Simulation summary

single germanium vacancy near the boundary between SiO₂ and (110) Si₀.₇₅Ge₀.₂₅ pseudomorphically strained to silicon, 2.8 Å deep in Si₀.₇₅Ge₀.₂₅, measured from interface 1, 4-fold coordinated by Si by HISS (remark: one site in one model; one charge is only metastable; the defect moves or rebonds away from this site; includes a wider rearrangement of the stack; not converged with the cell's size; the same calculation in HSE06 missed its lab check) => E(+2/0) − E_V, with E_V of Si₀.₇₅Ge₀.₂₅ -0.17 eV
N on Si's site near the interface of pseudomorphic Si0.75Ge0.25 on Si(001), 0.3 Å into the Si0.75Ge0.25 from interface 1, at a site bonded to 1 Ge + 3 Si by HSE (remark: one site in one model; this method missed its lab check) => E(+1/0) − E_V, with E_V of Si₀.₇₅Ge₀.₂₅ 0.04 eV, depth of the (+1/0) level below the Si₀.₇₅Ge₀.₂₅ conduction band minimum 0.87 eV, +1/0 CTL with respect to the VBM of Si 0.30 eV, E_C − E_t (+1/0, Si) 0.83 eV, E(0/-1) − E_V, with E_V of Si₀.₇₅Ge₀.₂₅ 0.58 eV, depth of the (0/-1) level below the Si₀.₇₅Ge₀.₂₅ conduction band minimum 0.34 eV